r²SCAN gives an ordered alloy formed by replacing 1 out of every 8 N atoms with Si in aluminum nitride (P63mc) (hexagonal wurtzite, P3m1-symmetric Al8N7Si cell with no net charge, stretched along [0001], free of lateral and shear stress) a transverse strain along [2-1-10] at 10.6% tensile strain of -1.6 % and a transverse strain along [2-1-10] at 11.2% tensile strain of -1.7 %.
HSE06-D3(BJ)//r²SCAN+rVV10 predicts that the reaction Hf(dmae)* + 3 F* → Hf vacancy + HfF3(dmae)(g) (dmae = 2-dimethylaminoethoxide) at a top Hf atom (originally bonded to 6 F) on HfF4(100) (1.52 nm² cell) (remark: not checked against measurements) has an E_des(etch product) of 4.07 eV.